At the RPBE at r2SCAN's lattice level, tantalum on the zirconium site next to nitrogen on the oxygen site (TaZr–NO) in monoclinic zirconium(IV) oxide (P21/c) (C1-symmetric defect at the 4-fold O site, q = -1) shows a N–Ta bond length at the defect of 2.063 Å.
According to r2SCAN, N on O's site next to Ta on Sn's site in rutile SnO2 (P42/mnm) (charge 0, Cs symmetry) has a N–Ta bond length at the defect of 1.895 Å and a total spin magnetic moment of 0 μ_B.